We ran rev-vdW-DF2 on the band of the bend of CH bonded to two C (the 9th highest in wavenumber of 9 such; one mode per cell) at the reacting site after the step Si-H* + SiPh(OMe)3 → Si-SiPh(OMe)2* + MeOH on H-saturated Si(100)-2×1 (two H per dimer, one on each Si) (slab model with a cell area of 1.2 nm²) (remark: not checked against measurements; the product may have lower forms) and found that its infrared intensity (per cell, field normal to the surface) is 22 km/mol.
When N adatom on free-standing monolayer MoSi₂N₄ is calculated with HSE06 hybrid DFT, the highest stable charge is 1 e and the lowest stable charge is -1 e.
When As on Ga's site with added H near the interface of Al2O3 on As-terminated In0.5Ga0.5As(001) (depth 5.5 Å in the In₀.₅Ga₀.₅As, upper As-terminated (001) face against Al₂O₃, interface 1) is calculated with r2SCAN meta-GGA (remark: one site in one model; the passivant doesn't stay bonded at the defect; not checked against measurements), the passivation reaction energy (negative if exothermic) exchanging atoms with H2 molecules (Fermi level at mid-gap of In0.5Ga0.5As) is 0.30 eV.
When a single In adatom at a type-A step edge (square microfacet) of Ru(0001) is calculated with transition-state theory on PBEsol (remark: the same calculation in r2SCAN+rVV10 missed its lab check on barriers), the rate per path of descending the step by a hop (25 °C) is 1.8e+09 s⁻¹, the rate per path of descending the step by a hop (100 °C) is 6.3e+09 s⁻¹ and the rate per path of descending the step by a hop (250 °C) is 2.6e+10 s⁻¹.
When gaseous InMe2(NC4H8) (name: dimethyl(pyrrolidino)indium) is calculated with binary-encounter-Bethe (BEB) theory on G0W0 levels//ωB97X-D3(BJ) (remark: this method missed its lab check), the peak total electron-impact ionization cross section is 25.3 Å².
When an added Ag atom in a-SiCN:H (H content 39 at.%) (q = 0, ensemble mean over amorphous models, lowest-energy site in each) is calculated with DD-PBE0 on r²SCAN geometries (remark: not checked against measurements; the glass is a bond-switching model), the solution energy (against a free Ag atom) is -0.26 eV.
When the complex formed by a carbon-on-oxygen substitution and a scandium-on-hafnium substitution (C_O–Sc_Hf) in monoclinic HfO₂ (P2₁/c, no. 14) (charge +2, spin 1/2, on the O site with 3 Hf at a mean 2.08 Å, about C1 symmetry, nucleus: Hf with 6 O at 2.07 to 2.20 Å and 1 C at 2.29 Å, 2.29 Å from the atom with the most spin) is calculated with DD-PBE0 on HSE06 geometries (remark: the isotropic part lacks core polarization), the isotropic ¹⁷⁷Hf hyperfine coupling a is 37.6 MHz and the axial ¹⁷⁷Hf hyperfine coupling b (A∥ = a + 2b) is 11.9 MHz.
We ran LAK on r²SCAN geometries on an O atom (bonded to 2 In and 2 Zn; 3.96 Å from the defect) at an O vacancy (charge +2; the missing O was bonded to 1 Ga and 2 Zn; nearest metals Zn at 2.4 Å, Zn at 2.5 Å, Ga at 3.0 Å, Zn at 3.1 Å and Ga at 3.3 Å) in non-crystalline In–Ga–Zn oxide with [In]:[Ga]:[Zn] = 1:1:2 (remark: such values missed their lab check; a learned potential made the glass) and found that its quadrupole coupling C_Q of ¹⁷O is -2.86 MHz.